r2SCAN run on c-elemental silicon, vacancy-mediated N diffusion on the Si sublattice, path: the lowest for long-range travel, charge 0 (remark: this method missed its lab check) finished: lowest principal value of the saddle's elastic dipole less the ground state's orientation average (positive if it expands the crystal) = -8.9 eV, middle principal value of the saddle's elastic dipole less the ground state's orientation average (positive if it expands the crystal) = 9.0 eV, highest principal value of the saddle's elastic dipole less the ground state's orientation average (positive if it expands the crystal) = 23.4 eV
PBEsol run on rhombohedral lanthanum aluminum oxide in R3̄c, diffusion of interstitial F, path: the lowest for long-range travel, charge -1 (remark: rough, as the host's stress is far from linear; a rival form or path lies close; depends on the cell's size; not checked against measurements) finished: lowest principal value of the saddle's elastic dipole less the ground state's orientation average (positive if it expands the crystal) = -17.1 eV, middle principal value of the saddle's elastic dipole less the ground state's orientation average (positive if it expands the crystal) = 8.4 eV, highest principal value of the saddle's elastic dipole less the ground state's orientation average (positive if it expands the crystal) = 26.6 eV
r2SCAN run on zincblende indium monophosphide in F4̄3m, diffusion of interstitial Ru, path: the lowest for long-range travel, charge 0 (remark: a rival form or path lies close; this method missed its lab check) finished: lowest principal value of the saddle's elastic dipole less the ground state's orientation average (positive if it expands the crystal) = -2.2 eV, middle principal value of the saddle's elastic dipole less the ground state's orientation average (positive if it expands the crystal) = 0.3 eV, highest principal value of the saddle's elastic dipole less the ground state's orientation average (positive if it expands the crystal) = 4.4 eV
PBEsol run on fcc iridium, vacancy-mediated Re diffusion on the Ir sublattice, path: the lowest for long-range travel (remark: a rival form or path lies close; this method missed its lab check) finished: lowest principal value of the saddle's elastic dipole less the ground state's orientation average (positive if it expands the crystal) = 0.4 eV, middle principal value of the saddle's elastic dipole less the ground state's orientation average (positive if it expands the crystal) = 5.0 eV, highest principal value of the saddle's elastic dipole less the ground state's orientation average (positive if it expands the crystal) = 19.9 eV
RPBE run on Pt in Fm-3m, O migration by the interstitial mechanism, path: the lowest for long-range travel (remark: the same calculation in PBEsol missed its lab check) finished: lowest principal value of the saddle's elastic dipole less the ground state's orientation average (positive if it expands the crystal) = -2.1 eV, middle principal value of the saddle's elastic dipole less the ground state's orientation average (positive if it expands the crystal) = 4.0 eV, highest principal value of the saddle's elastic dipole less the ground state's orientation average (positive if it expands the crystal) = 4.0 eV
PBEsol run on cubic Y2O3 in Ia-3, H migration by the interstitial mechanism, path: the lowest for long-range travel, charge +1 (remark: not checked against measurements) finished: lowest principal value of the saddle's elastic dipole less the ground state's orientation average (positive if it expands the crystal) = -3.6 eV, middle principal value of the saddle's elastic dipole less the ground state's orientation average (positive if it expands the crystal) = -0.3 eV, highest principal value of the saddle's elastic dipole less the ground state's orientation average (positive if it expands the crystal) = 6.4 eV
PBEsol run on corundum (aluminium oxide), diffusion of interstitial P, path: the lowest for long-range travel, charge -1 (remark: a rival form or path lies close; not checked against measurements) finished: lowest principal value of the saddle's elastic dipole less the ground state's orientation average (positive if it expands the crystal) = -0.6 eV, middle principal value of the saddle's elastic dipole less the ground state's orientation average (positive if it expands the crystal) = 4.7 eV, highest principal value of the saddle's elastic dipole less the ground state's orientation average (positive if it expands the crystal) = 22.3 eV
HSE06 run on hexagonal gallium mononitride, vacancy-mediated Zn diffusion on the Ga sublattice, path: the lowest for long-range travel within one plane, charge -4 (remark: the pair may not be bound; a rival form or path lies close; not checked against measurements) finished: lowest principal value of the saddle's elastic dipole less the ground state's orientation average (positive if it expands the crystal) = -12.1 eV, middle principal value of the saddle's elastic dipole less the ground state's orientation average (positive if it expands the crystal) = -2.9 eV, highest principal value of the saddle's elastic dipole less the ground state's orientation average (positive if it expands the crystal) = 5.4 eV
r2SCAN run on wurtzite aluminium nitride, vacancy-mediated In diffusion on the Al sublattice, path: the lowest for long-range travel within one plane, charge -3 (remark: a rival form or path lies close; not checked against measurements) finished: lowest principal value of the saddle's elastic dipole less the ground state's orientation average (positive if it expands the crystal) = -14.2 eV, middle principal value of the saddle's elastic dipole less the ground state's orientation average (positive if it expands the crystal) = 0.8 eV, highest principal value of the saddle's elastic dipole less the ground state's orientation average (positive if it expands the crystal) = 6.3 eV
PBEsol run on hcp elemental ruthenium in P6₃/mmc, vacancy-mediated Mg diffusion on the Ru sublattice, path: the lowest for long-range travel (remark: a rival form or path lies close; this method missed its lab check) finished: lowest principal value of the saddle's elastic dipole less the ground state's orientation average (positive if it expands the crystal) = -1.8 eV, middle principal value of the saddle's elastic dipole less the ground state's orientation average (positive if it expands the crystal) = -0.9 eV, highest principal value of the saddle's elastic dipole less the ground state's orientation average (positive if it expands the crystal) = 12.3 eV
HSE06 run on HfZrO4 in Pc, Mn migration by the interstitial mechanism, an ordered alloy, path: the lowest for long-range travel along one line, charge +3 (remark: a rival form or path lies close; the supercell may bias an open shell's anisotropy; not checked against measurements) finished: lowest principal value of the saddle's elastic dipole less the ground state's orientation average (positive if it expands the crystal) = -18.8 eV, middle principal value of the saddle's elastic dipole less the ground state's orientation average (positive if it expands the crystal) = 0.4 eV, highest principal value of the saddle's elastic dipole less the ground state's orientation average (positive if it expands the crystal) = 30.3 eV
PBEsol run on bixbyite indium sesquioxide in Ia3̄, diffusion of interstitial Ag, path: the lowest for long-range travel, charge +1 (remark: not checked against measurements) finished: lowest principal value of the saddle's elastic dipole less the ground state's orientation average (positive if it expands the crystal) = 0.2 eV, middle principal value of the saddle's elastic dipole less the ground state's orientation average (positive if it expands the crystal) = 5.5 eV, highest principal value of the saddle's elastic dipole less the ground state's orientation average (positive if it expands the crystal) = 6.2 eV
PBEsol run on fcc copper, vacancy-mediated Mn diffusion on the Cu sublattice, path: the lowest for long-range travel (remark: a rival form or path lies close; this method missed its lab check) finished: lowest principal value of the saddle's elastic dipole less the ground state's orientation average (positive if it expands the crystal) = -0.8 eV, middle principal value of the saddle's elastic dipole less the ground state's orientation average (positive if it expands the crystal) = -0.1 eV, highest principal value of the saddle's elastic dipole less the ground state's orientation average (positive if it expands the crystal) = 5.9 eV
PBEsol run on cubic gallium monoarsenide, vacancy-mediated Al diffusion on the Ga sublattice, path: the lowest for long-range travel, charge -3 (remark: a rival form or path lies close; the same calculation in r2SCAN missed its lab check) finished: lowest principal value of the saddle's elastic dipole less the ground state's orientation average (positive if it expands the crystal) = -3.1 eV, middle principal value of the saddle's elastic dipole less the ground state's orientation average (positive if it expands the crystal) = 0.3 eV, highest principal value of the saddle's elastic dipole less the ground state's orientation average (positive if it expands the crystal) = 4.7 eV
PBEsol run on monoclinic hafnium dioxide, diffusion of interstitial Co, path: the lowest for long-range travel along one line, charge +2 (remark: a change of spin could lower the barrier; a rival form or path lies close; the supercell may bias an open shell's anisotropy; not checked against measurements) finished: lowest principal value of the saddle's elastic dipole less the ground state's orientation average (positive if it expands the crystal) = -0.6 eV, middle principal value of the saddle's elastic dipole less the ground state's orientation average (positive if it expands the crystal) = 8.4 eV, highest principal value of the saddle's elastic dipole less the ground state's orientation average (positive if it expands the crystal) = 16.2 eV
r2SCAN run on HfSiO₄ (hafnium(IV) silicate) in I4₁/amd, diffusion of interstitial In, path: the lowest for long-range travel along one line, charge +3 (remark: a rival form or path lies close; not checked against measurements) finished: lowest principal value of the saddle's elastic dipole less the ground state's orientation average (positive if it expands the crystal) = -21.3 eV, middle principal value of the saddle's elastic dipole less the ground state's orientation average (positive if it expands the crystal) = 4.8 eV, highest principal value of the saddle's elastic dipole less the ground state's orientation average (positive if it expands the crystal) = 6.6 eV